Simulation summary

MoNbSe2Te2 [P3m1, #156] was studied in rev-vdW-DF2 (remark: doubtful: it includes the strain energy of another functional's geometry), where its formation energy from the elements equals -0.39 eV per atom.

Within DFT (PBEsol), ZnSc2CSn [P4/mmm] is found to have a formation energy from the elements of -0.51 eV per atom.

Within PET-OMAD-S (machine-learned potential), GeInSc2Sr [I4mm, #107] is found to have a formation energy from the elements of -0.46 eV per atom.

TaNb2W4Mo [R-3m] was studied in BLYP (remark: doubtful: it includes the strain energy of another functional's geometry), where its formation energy from the elements equals -0.03 eV per atom.

Within SevenNet-0 (machine-learned potential), Mn2S4V [C2/m, #12] is found to have a formation energy from the elements of -0.68 eV per atom.

S2Se2TiW [P-3m1, #164] was studied in r²SCAN+rVV10, where its formation energy from the elements equals -0.98 eV per atom.

Co5NiSi6 [C2/m, #12] was studied in MACE-MPA-0 (machine-learned potential), where its formation energy from the elements equals -0.40 eV per atom.

Within HSE06 hybrid DFT, Ba3Ga2O6 [I4/mmm, #139] (remark: doubtful: it includes the strain energy of another functional's geometry) is found to have a formation energy from the elements of -2.41 eV per atom.

AlMn2Pd3 [P4mm, #99] was studied in PET-OMat-S (machine-learned potential), where its formation energy from the elements equals -0.35 eV per atom.

Within rev-vdW-DF2, CdGeMg2O4 [Cm, #8] is found to have a formation energy from the elements of -1.78 eV per atom.

Within DFT (PBEsol), Cu2MoTi5 [I4/mmm, #139] is found to have a formation energy from the elements of -0.07 eV per atom.

MoNi5 [P-62m, #189] was studied in HSE06 hybrid DFT (remark: doubtful: it includes the strain energy of another functional's geometry), where its formation energy from the elements equals 0.15 eV per atom.

Within MACE-MPA-0 (machine-learned potential), CoGeMg [P4/nmm, #129] is found to have a formation energy from the elements of -0.29 eV per atom.

RbPrTe2 [R-3m] was studied in r2SCAN meta-GGA, where its formation energy from the elements equals -1.73 eV per atom.

Within HSE06 hybrid DFT, FeIr4 [C2/m] (remark: doubtful: it includes the strain energy of another functional's geometry) is found to have a formation energy from the elements of -0.12 eV per atom.

Within r2SCAN meta-GGA, ordered Ba0.5Sr0.5Pb2 [P2/m, #10] is found to have a formation energy from the elements of -0.59 eV per atom.

Within DFT-LDA, GePbSn2 [P-6m2, #187] (remark: doubtful: it includes the strain energy of another functional's geometry) is found to have a formation energy from the elements of 0.15 eV per atom.

Within HSE06 hybrid DFT, BPt [I41/amd, #141] is found to have a formation energy from the elements of 0.07 eV per atom.

Within MACE-MPA-0 (machine-learned potential), Co2IrNi3Rh2 [Fmmm, #69] is found to have a formation energy from the elements of 0.05 eV per atom.

Within N12, ZrPo [P63/mmc] is found to have a formation energy from the elements of -0.27 eV per atom.

CInTi2 [R3m, #160] was studied in RPA@r²SCAN, where its formation energy from the elements equals -0.70 eV per atom.

Cu3IrY2 [R-3m, #166] was studied in DFT (PBEsol), where its formation energy from the elements equals -0.40 eV per atom.

Within MACE-MPA-0 (machine-learned potential), Al5Co2Ir2Ni [P-1, #2] is found to have a formation energy from the elements of -0.74 eV per atom.

Within PET-OMat-S (machine-learned potential), CoGa8Pt [Cmmm, #65] is found to have a formation energy from the elements of -0.19 eV per atom.